formula & symmetry & case & method & remark & result \\
\hline
Zn$_{3}$InO$_{4}$ & I$\bar{4}$2m & - & r2SCAN & - & density of states within about 0.2 eV of the Fermi level 0.132 states/eV per atom \\
NaICl2 & C2/c & +1% biaxial strain in the (001) plane & HSE06 & - & lowest optical phonon at the zone centre (negative if imaginary) 31.80 cm⁻¹ \\
ordered Sn$_{0.25}$Ge$_{0.75}$Se$_{2}$ & P$\bar{4}$ & - & HSE06 & - & theoretical smallest direct gap 2.306 eV \\
AuCrO$_{2}$ & R$\bar{3}$m & lattice parameters set to AuNiO$_{2}$ values & HSE06 & - & theoretical band gap 2.18 eV \\
PtS$_{6}$F$_{2}$ & C2/m & lattice parameters set to NiS$_{6}$F$_{2}$ values & r²SCAN+rVV10 & - & mean distance to the nearest neighbour 2.021 Å; mean distance from the Pt site to its 2 nearest neighbours 1.966 Å \\
Nb$_{3}$W$_{3}$Ge$_{2}$Si & P$\bar{6}$2m & - & SCAN & doubtful: it includes the strain energy of another functional's geometry & formation energy -0.36 eV/atom \\
SrZn$_{2}$GaSi & I4mm & +1.6% strain applied along the [100] axis & r2SCAN & - & density of states within about 0.2 eV of the Fermi level 0.239 states/eV per atom; energy relative to the unstrained cell 1.574 meV/atom; uniaxial stress, positive in tension 1.707 GPa \\
CsScS$_{2}$ & P6$_{3}$/mmc & -1.5% strain applied along the [1$\bar{1}$00] axis & HSE06 & - & lowest optical phonon at the zone centre (negative if imaginary) 47.59 cm⁻¹ \\